Crystal & Space group & Case & Theory & Minimum Si–W interatomic distance in charge state 0 [angstrom] & Displacement of Si from the lattice site in charge state 0 [angstrom] & Minimum Si–W interatomic distance in charge state -1 [angstrom] & Displacement of Si from the lattice site in charge state -1 [angstrom] \\
\hline
tungstenite (tungsten disulphide) & P6_3/mmc, no. 194 & point defect Si_S & HSE06 & 2.41 & 0.04 & 2.45 & 0.09 \\